Computed values

## W2CoNi2Si4 (space group Imm2)
LAK results
near-Fermi-level density of states (DOS, window half-width ≈ 0.4 eV): 0.425 states/eV per atom

## IrSn (space group P-3m1), Mg substituting for Sn, 1 in 18
PBEsol results
near-Fermi-level density of states (DOS, window half-width ≈ 0.4 eV): 0.461 states/eV per atom

## GdRu₄Sn₆ (space group I-42m)
HSE06 results
near-Fermi-level density of states (DOS, window half-width ≈ 0.4 eV): 0.438 states/eV per atom
near-E_F spin polarization: -2.52 %
highest spin magnetic moment among all atomic sites: 7.138 μB

## CaPt6B2 (space group P-31m)
PBEsol results
near-Fermi-level density of states (DOS, window half-width ≈ 0.4 eV): 0.294 states/eV per atom

## MoVS3Te (space group P-6m2)
rVV10 results
near-Fermi-level density of states (DOS, window half-width ≈ 0.4 eV): 0.392 states/eV per atom
near-E_F spin polarization: -28.45 %
highest spin magnetic moment among all atomic sites: 0.720 μB

## BaSi₂ (space group P6/mmm), neutral interstitial sulfur (Sᵢ), cell size N_atoms = 36
r2SCAN results
near-Fermi-level density of states (DOS, window half-width ≈ 0.4 eV): 0.499 states/eV per atom

## PtCoNi₂Ge₄ (space group Pm)
LDA results
near-Fermi-level density of states (DOS, window half-width ≈ 0.4 eV): 0.359 states/eV per atom

## CaYPd₈B₂ (space group P-31m), neutral boron-on-palladium antisite (BPd) (13-fold site), cell size N_atoms = 36
r2SCAN results
near-Fermi-level density of states (DOS, window half-width ≈ 0.4 eV): 0.315 states/eV per atom

## TaAl (space group I4₁/amd), gallium substitutional on aluminum (GaAl), 1 out of 18
HSE06 results
near-Fermi-level density of states (DOS, window half-width ≈ 0.4 eV): 0.450 states/eV per atom

## Mo₂FeB₂ (space group P4/mbm), ruthenium substitutional on iron (RuFe), 1 out of 6
r2SCAN results
near-Fermi-level density of states (DOS, window half-width ≈ 0.4 eV): 0.457 states/eV per atom
near-E_F spin polarization: 6.89 %
total spin magnetic moment of the cell: 13.56 μB
highest spin magnetic moment among all atomic sites: 2.519 μB

## NiSn₂ (space group Fm-3m), neutral vacancy on the nickel sublattice (VNi), cell size N_atoms = 24
LDA results
remark: doubtful
near-Fermi-level density of states (DOS, window half-width ≈ 0.4 eV): 0.405 states/eV per atom

## Ti₂Sn (space group P6₃/mmc), hafnium substitutional on titanium (HfTi) (14-fold site), 1 out of 24
HSE06 results
near-Fermi-level density of states (DOS, window half-width ≈ 0.4 eV): 0.428 states/eV per atom

## ordered YAs₀.₇₅Sb₀.₂₅ (space group Cmmm), tellurium substitutional on arsenic (TeAs) (site 1 of 2), 1 out of 12
PBEsol results
near-Fermi-level density of states (DOS, window half-width ≈ 0.4 eV): 0.152 states/eV per atom

## Ag4Zn2Al (space group Cmmm)
HSE06 results
remark: doubtful
near-Fermi-level density of states (DOS, window half-width ≈ 0.4 eV): 0.230 states/eV per atom

## Fe₂Co₃Ni₃ (space group P-1)
PBEsol results
near-Fermi-level density of states (DOS, window half-width ≈ 0.4 eV): 1.191 states/eV per atom
near-E_F spin polarization: -44.68 %
highest spin magnetic moment among all atomic sites: 2.386 μB

## 2H-TaS₂
HSE06 results
near-Fermi-level density of states (DOS, window half-width ≈ 0.4 eV): 0.549 states/eV per atom

## RuNiAl₂ (space group P4/mmm)
PBEsol results
near-Fermi-level density of states (DOS, window half-width ≈ 0.4 eV): 0.280 states/eV per atom

## Ti3Ag3S8 (space group R-3m), neutral Xe interstitial, 28-atom cell
r2SCAN+SOC results
remark: doubtful: the average over energy may be far from the value at the Fermi level itself, and can even change the other way
near-Fermi-level density of states (DOS, window half-width ≈ 0.4 eV): 0.302 states/eV per atom

## NbTi₂Si₂C₅ (space group P3m1)
r2SCAN+rVV10 results
near-Fermi-level density of states (DOS, window half-width ≈ 0.4 eV): 0.307 states/eV per atom

## Mo₃C₂Si (space group P6₃/mmc)
r2SCAN+SOC results
near-Fermi-level density of states (DOS, window half-width ≈ 0.4 eV): 0.649 states/eV per atom

## Y₃Sc₃RhSi₂ (space group P-62m)
optPBE-vdW results
near-Fermi-level density of states (DOS, window half-width ≈ 0.4 eV): 1.141 states/eV per atom

## ZrCo₂Zn (space group P4/mmm)
r2SCAN results
near-Fermi-level density of states (DOS, window half-width ≈ 0.4 eV): 0.299 states/eV per atom

## Nb₂RhAl₃ (space group P6₃/mmc), neutral vacancy on the aluminum sublattice (VAl), cell size N_atoms = 36
r2SCAN+D3(BJ)-ATM results
near-Fermi-level density of states (DOS, window half-width ≈ 0.4 eV): 0.623 states/eV per atom

## TaW2S4Se2, V substituting for Ta in a sheet, 1 in 5
PBEsol results
near-Fermi-level density of states (DOS, window half-width ≈ 0.4 eV): 0.348 states/eV per atom
near-E_F spin polarization: -1.75 %
highest spin magnetic moment among all atomic sites: 0.326 μB